Calculated properties

formula; space group; functional; remark; formation energy per atom [eV per atom]
Mg3AgGa2Al3; P-62m; SevenNet-0 (machine-learned potential); -; -0.13
CsAgBr2; R-3m; PET-OMAD-S (machine-learned potential); -; -1.07
Sr2TiPbO6; Fm-3m; DFT-LDA; doubtful: it includes the strain energy of another functional's geometry; -2.77
Sr2Sc2O5; C2/m; N12; -; -3.06
In2ZnSiN4; Pm; RPA@r²SCAN; -; -0.29
ordered Cd0.2Zn0.8S0.6Se0.4; R3m; r²SCAN+D3(BJ)-ATM; doubtful: it includes the strain energy of another functional's geometry; -0.89
MoV2N; P4/nmm; AM05; doubtful: it includes the strain energy of another functional's geometry; -0.48
TiZr3N4; Pmmm; PET-MAD-S 1.6 (machine-learned potential); -; -1.94